Calculated properties

We ran r2SCAN on Al_{Ge} (4-fold site) in Y2Co4GaGe3 (yttrium cobalt gallium germanide) (space group C222) (1 out of 9) and found that its lattice constant a is 5.604 Å, its lattice constant b is 5.602 Å, its lattice constant c is 9.877 Å, its mean distance from the doped site to its 4 nearest neighbours is 2.407 Å and its change in volume per atom is 0.156 %.
We ran r2SCAN on Li_{Ru} in Ru2Al3 intermetallic (space group I4/mmm) (10% Li substitution) and found that its lattice constant a is 3.074 Å, its lattice constant c is 14.40 Å, its mean distance from the doped site to its 14 nearest neighbours is 2.802 Å and its change in volume per atom is 0.667 %.
We ran HSE06 on Te_{Zn} in ilmenite-type O3SnZn (1 out of 8) and found that its lattice constant a is 5.365 Å, its lattice constant c is 14.44 Å, its mean distance from the doped site to its 6 nearest neighbours is 2.164 Å and its change in volume per atom is 5.047 %.
When S5Se3V2W2 (space group P3m1) is calculated with r2SCAN+D3(BJ), the lattice constant a is 3.220 Å and the lattice constant c is 24.95 Å.
When Ca4Cu intermetallic (space group Pm-3m) is calculated with r2SCAN, the lattice constant a is 5.702 Å.
When LaZrNi2Ge2 (space group P-3m1) is calculated with r2SCAN, the lattice constant a is 4.188 Å, the lattice constant c is 7.260 Å, the density is 7.418 g/cm³, the mean distance to the nearest neighbour is 2.610 Å and the shortest distance between two atoms is 2.433 Å.
When LaMoO4 (lanthanum molybdenum oxide) (space group I41/amd) is calculated with r2SCAN, the lattice constant a is 7.540 Å, the lattice constant c is 6.850 Å, the density is 5.097 g/cm³, the mean distance to the nearest neighbour is 1.936 Å and the mean distance from La to its 8 nearest neighbours is 2.520 Å.
When In8P5Sb3 (space group Pm) is calculated with r2SCAN, the lattice constant a is 8.724 Å, the lattice constant b is 4.345 Å and the lattice constant c is 12.29 Å.
When Cd_{Ag} (site 1 of 2) in Ag2GeS3 (space group Cc) (1 out of 12) is calculated with PBEsol, the lattice constant a is 6.700 Å, the lattice constant b is 12.02 Å, the lattice constant c is 6.824 Å, the mean distance from the doped site to its 4 nearest neighbours is 2.531 Å and the change in volume per atom is 1.424 %.
When Ga_{Co} in hcp Co (space group P63/mmc) (1 out of 36) is calculated with r2SCAN, the lattice constant a is 2.477 Å, the lattice constant c is 4.029 Å, the mean distance from the doped site to its 12 nearest neighbours is 2.511 Å and the change in volume per atom is 1.167 %.
When La_{Y} in CaYSn2 intermetallic (space group P4/mmm) (25% La substitution) is calculated with r2SCAN, the lattice constant a is 3.509 Å, the lattice constant c is 8.983 Å, the mean distance from the doped site to its 12 nearest neighbours is 3.481 Å and the change in volume per atom is 1.418 %.
When Au_{Pd} (site 3 of 3) in Sr2Pd4Sn3As (strontium palladium tin arsenide) (space group P-4m2) (1 out of 16) is calculated with r2SCAN, the lattice constant a is 4.662 Å, the lattice constant c is 10.50 Å, the mean distance from the doped site to its 5 nearest neighbours is 2.791 Å and the change in volume per atom is 0.667 %.
When Ga5AlN4P2 (space group R3) is calculated with r2SCAN, the lattice constant a is 5.873 Å and the lattice constant c is 16.73 Å.
We ran r2SCAN on La5Pb3Sb (space group P63/mcm) and found that its lattice constant a is 9.851 Å and its lattice constant c is 7.342 Å.
When In_{Mg} (4-fold site) in BMg3N3 (space group P4/mmm) (1 out of 24) is calculated with r2SCAN, the lattice constant a is 3.114 Å, the lattice constant c is 7.777 Å, the mean distance from the doped site to its 4 nearest neighbours is 2.216 Å and the change in volume per atom is 1.041 %.
We ran r2SCAN on Pd9ZnBi2 intermetallic (space group P4/mmm) and found that its lattice constant a is 4.040 Å and its lattice constant c is 11.98 Å.